First-principles data

Si4O5N2-covered Si(001), Si atom (bonded to 1 O at 1.61 Å, 2 N at 1.74 to 1.76 Å and 1 Cl at 2.04 Å; bonded to the added Cl; 1.8 Å into the amorphous Si4O5N2 from the interface) at a Si dangling bond (backed by two N and one O) with added Cl (charge 0; 2.3 Å into the amorphous Si4O5N2 from the interface) in a stack by r2SCAN ΔSCF on HSE06 geometries (remark: atoms' shifts narrowly missed their lab check; one small model of the interface; the frozen core made Si's shifts 12% too large in test molecules; includes this model's interface dipole) => ΔBE(Si 2p) vs. the interior mean of defect-free Si 3.53 eV
rock salt Al0.75Sc0.25N with Zn on 8.33% of the cation sites and Zr on 8.33% of the cation sites, stress-free, one quasi-random Al28Sc12Zr4Zn4N48 cell by HSE06 on r2SCAN+rVV10 geometries (remark: not checked against measurements) => VBO vs. wurtzite phase, anion-site alignment 0.98 eV, lowest unoccupied level relative to that of the wurtzite phase, aligned at the anions -0.53 eV
amorphous Ga-Zn oxide (Ga:Zn = 1:5), O atom (bonded to 2 Ga and 1 Zn; 3.01 Å from the defect) at an O vacancy holding one H (charge -1; as H on metal; the missing O was bonded to 2 Ga and 1 Zn; nearest metals Ga at 1.4 Å, Ga at 1.6 Å, Zn at 1.7 Å, Zn at 3.2 Å and Zn at 3.3 Å) by LAK on r2SCAN geometries (remark: such values missed their lab check; a learned potential made the glass; it may ionize in a larger cell; metals trap two of the electrons, and in HSE06 such forms are almost never as stable as charge +1) => ¹⁷O quadrupole coupling constant (C_Q) 4.65 MHz
N vacancy with added H and F near the interface of Si3N4 on Si(001), in the silicon, 0.1 Å away from interface 1 by HSE06 (remark: one site in one model) => total spin magnetisation in charge state -1 0.00 μ_B
B-tantala in No. 15, substitutional As impurity at the O site, site 8f (2 × Ta, mean bond length 1.92 Å) by r2SCAN with HSE06 band edges (remark: a further charge may be stable; this method missed its lab check) => q_max (stable charge states) 7 e
GaN(10-10), with one OH on each top Ga and one H on each top N, after replacing 4.1 OH per nm² by Cl, reaction OH(surface) + 1/2 Cl2(g) → Cl(surface) + 1/2 O2(g) + 1/2 H2(g), 0.99 nm² cell by RPBE//r2SCAN+rVV10 (remark: not checked against measurements) => mean reaction energy between zero coverage and this coverage 1.06 eV
amorphous 1:4:1 indium-gallium-zinc oxide, Zn atom (bonded to 4 O at 1.94 to 2.06 Å), undefected host, quenched structure no. 7 by HSE06 on r2SCAN geometries (remark: such values missed their lab check; a learned potential made the glass) => ⁶⁷Zn quadrupole coupling constant (C_Q) -23.2 MHz
monoclinic hafnia, pair made of a substitutional N impurity at the O site and a substitutional In impurity at the Hf site, charge-state-specific ground-state geometry by HSE06 (remark: not checked against measurements) => relaxation volume (charge state +1, electron reservoir at the VBM) 5.1 Å^3, relaxation volume in charge state +1 with the Fermi level at the conduction band minimum 5.2 Å^3
Ga dangling bond (backed by two As and one O) with Ge in place of the Ga near the interface of Al2O3 on cation-terminated In0.5Ga0.5As(001), 0.3 Å deep in In0.5Ga0.5As, measured from interface 2, its cation-terminated (001) bottom face adjoining Al2O3 by TASK (remark: one site in one model; one charge is only metastable; the same calculation in HSE06 missed its lab check) => thermodynamic charge transition level ε(0/-1) referenced to the In0.5Ga0.5As valence band maximum 1.73 eV
gaseous Mo(C2Me2)(CO)5, name: (2-butyne)pentacarbonylmolybdenum by binary-encounter-Bethe (BEB) theory on Hartree-Fock orbitals with an ωB97M-V threshold (remark: not checked against measurements) => maximum total ionisation cross section by electron impact 27.0 Å², electron energy at which the ionization cross section peaks 85 eV
TaCl5* + H* → TaCl4* + HCl* on Si-terminated TaSi2(10-12) with a H precoverage of 13.8 per nm², surface cell area 1.53 nm² by harmonic transition-state theory on r2SCAN+rVV10//rev-vdW-DF2 (remark: the same calculation in rev-vdW-DF2 missed its lab check on clean surfaces' barriers; the surface itself rearranges; the layer rearranges into a higher form than its reference, and a lower one may exist; the barrier may be too low, as DFT didn't follow the whole path; DFT didn't follow the whole path; may be too fast, as any rise to the separated fragments isn't counted) => log10 k_fwd (s⁻¹ per site, unit coverages) at 200 °C -7.1, log10 k_fwd (s⁻¹ per site, unit coverages) at 300 °C -3.5, log10 k_fwd (s⁻¹ per site, unit coverages) at 400 °C -1.0
Al2O3 on Al0.25Ga0.75N(0001), N vacancy (charge -1; 4.0 Å into the Al0.25Ga0.75N from the interface at the Ga face (0001) of Al0.25Ga0.75N; nearest its centre are Al at 1.8 Å, Ga at 1.8 Å and Ga at 1.9 Å) in a stack by PBEsol on HSE06 geometries (remark: atoms' shifts narrowly missed their lab check; one small model of the interface; the glass has partly ordered) => defect-induced N 1s XPS binding energy shift in the initial-state approximation for the one atom of the highest-valued of 3 types located 3.3 Å from the center of the defect -0.42 eV, N 1s ΔBE due to the defect (initial state, single atom, r = 3.4 Å from the defect centre) -0.78 eV
amorphous In-Ga oxide (In:Ga = 1:5), O atom (bonded to 2 In and 2 Ga; 3.34 Å from the defect) at an O vacancy holding one H (charge +1; as H on metal; the missing O was bonded to 3 Ga; nearest metals Ga at 1.7 Å, Ga at 2.1 Å, Ga at 2.2 Å, Ga at 3.4 Å and Ga at 3.6 Å) by r2SCAN (remark: such values missed their lab check; a learned potential made the glass; the structure isn't a minimum in HSE06) => ¹⁷O quadrupole coupling constant (C_Q) -2.39 MHz, electric-field-gradient (EFG) asymmetry η 0.75
amorphous gallium-zinc oxide (2:1 Ga:Zn), Zn atom (bonded to 5 O; to 4 O without the defect; 2.53 Å from the defect) at interstitial H (charge -1; as a hydroxyl; nearest metals Ga at 2.5 Å, Zn at 2.5 Å, Zn at 2.5 Å, Ga at 3.0 Å and Ga at 3.0 Å) by LAK on r2SCAN geometries (remark: such values missed their lab check; a learned potential made the glass; metals trap two of the electrons; includes a lasting rearrangement of the glass) => ⁶⁷Zn quadrupole coupling constant (C_Q) 15.5 MHz
amorphous HfO2 film on amorphous In3GaZn2O8, Zn atom (bonded to 3 O at 1.85 to 1.94 Å; 2.1 Å from the defect's centre; 1.5 Å into the amorphous In3GaZn2O8 from the interface) at an O vacancy (charge +2; 0.5 Å into the amorphous In3GaZn2O8 from the interface) in a stack by r2SCAN ΔSCF on HSE06 geometries (remark: atoms' shifts narrowly missed their lab check; one small model of the interface; includes a wider rearrangement of the stack) => defect-induced shift in the Zn 2p binding energy of the same atom 1.45 eV
W(110)/a-Al2O3/W(110) (+6.2 O/nm²), added Si atom (bonded to 4 O at 1.60 to 1.66 Å; 3.1 Å into the amorphous Al2O3 from the electrode's outer plane) at Si on Al's site (3.1 Å into the amorphous Al2O3 from the electrode's outer plane) in a stack by LAK ΔSCF on r2SCAN geometries (remark: atoms' shifts narrowly missed their lab check; one small model of the interface; the stack has a lower, rebuilt form; includes a wider rearrangement of the stack; the oxide's binding energies are probably too high) => Si 2p core-electron binding energy (CEBE) from the Fermi level, with one-line calibration to experiment 103.64 eV